| Formula | System | Method | Remark | d_min(Co-Ti) at the Co solute [Å] | d_min(Co-Mo) at the Co solute [Å] | Co solute charge from Bader analysis [e] | Local magnetic moment of the Co solute from Hirshfeld analysis [μ_B] | Co solute Voronoi volume [Å³] |
|---|---|---|---|---|---|---|---|---|
| Co segregated to the coincidence interface between Mo(001) and TiN(001) | energetically preferred site, 0.79 nm² of interface per solute atom, 8:9 surface cells matched at 45°, mismatch strain of -0.7% and -0.7% taken up by TiN | r2SCAN | an idealized interface, with no sites tried inside the TiN | 2.27 | 2.58 | -0.86 | 0.00 | 14.0 |